bare Cu(111), reaction Et* + H* → C2H6 (ligand's removal by adsorbed hydrogen; following C2H6 → Et* + H*), 0.88 nm² cell
functional: r2SCAN+rVV10
Bader charge of reacting C (TS): -0.16 e
Bader charge of reacting H (TS): -0.14 e

α-cristobalite SiO2(101) surface with 4.9 single silanols/nm², etch step (*CH2)Si(CH3)3 + HF(g) + NH3(g) → *CH3 + NH3(g) + SiF(CH3)3(g) (HF breaking the last Si-C back bond, with NH3 as the proton's relay), cell area 1.63 nm²
functional: r2SCAN+rVV10
remark: the saddle covers only part of the step; charges from the smooth valence density
QTAIM charge of the reacting C atom in the transition state: -1.26 e
QTAIM charge of the reacting Si atom in the transition state: 2.81 e
QTAIM charge of the reacting F atom in the transition state: -0.87 e
QTAIM charge of the reacting N atom in the transition state: -1.26 e